Calculated properties

Calculations on the Sn_Ga–O_i pair in β-Ga2O3 with HSE (remark: Sn_Ga–O_i(+1) is lower with its parts further apart) yield a (1+/2+) thermodynamic transition level above the valence band edge of 1.08 eV, a (1+/2+) thermodynamic transition level below the conduction band edge of 3.10 eV, a (1−/1+) thermodynamic transition level above the valence band edge of 2.64 eV and a (1−/1+) thermodynamic transition level below the conduction band edge of 1.55 eV.

Calculations on the C_Al–Ti_Al pair in corundum (Al2O3) with PBE0 (remark: C_Al–Ti_Al(-1) has rearranged away from the named sites; C_Al–Ti_Al(-3) has rearranged away from the named sites) yield a (3−/1−) thermodynamic transition level above the valence band edge of 6.37 eV.

Calculations on the N_O defect in Sb2S6O21 in P-1 (2i site at (0.38, 0.09, 0.09)) with r²SCAN+rVV10 with HSE06 band edges yield a (0/1+) thermodynamic transition level above the valence band edge of 0.56 eV, a (0/1+) thermodynamic transition level below the conduction band edge of 5.41 eV, a (1−/0) thermodynamic transition level above the valence band edge of 1.40 eV and a (1−/0) thermodynamic transition level below the conduction band edge of 4.57 eV.

With r²SCAN+rVV10 with HSE06 band edges, we obtain for the N_O defect in SnPO3F in P2_1/c (Wyckoff position 4e at (0.31, 0.19, 0.54)) a (0/1+) thermodynamic transition level above the valence band edge of 0.69 eV, a (0/1+) thermodynamic transition level below the conduction band edge of 3.76 eV, a (1−/0) thermodynamic transition level above the valence band edge of 0.99 eV and a (1−/0) thermodynamic transition level below the conduction band edge of 3.46 eV.

Calculations on the Hf_Si–Va_O pair in alpha-quartz SiO2 with r²SCAN (remark: at or just beyond a band edge in HSE06) yield a (2−/1−) thermodynamic transition level above the valence band edge of 7.05 eV.

Calculations on the In_Cd defect in ZnCd2O3 in Imm2 with DD-RSH-CAM (remark: further charges may be stable) yield a (0/1+) thermodynamic transition level above the valence band edge of 1.77 eV and a (0/1+) thermodynamic transition level below the conduction band edge of 0.01 eV.

With r²SCAN with HSE06 band edges, we obtain for the La_Ca defect in CaBa2C6O6N6 in R-3 (remark: further charges may be stable) a (1−/1+) thermodynamic transition level above the valence band edge of 4.94 eV, a (1−/1+) thermodynamic transition level below the conduction band edge of 1.09 eV, a (2−/1−) thermodynamic transition level above the valence band edge of 5.65 eV, a (2−/1−) thermodynamic transition level below the conduction band edge of 0.38 eV, a (3−/2−) thermodynamic transition level above the valence band edge of 5.73 eV and a (3−/2−) thermodynamic transition level below the conduction band edge of 0.30 eV.

Calculations on the O_As defect in InHgAsSe in R3m with r²SCAN+rVV10 with HSE06 band edges yield a (0/1+) thermodynamic transition level above the valence band edge of 0.20 eV and a (0/1+) thermodynamic transition level below the conduction band edge of 0.00 eV.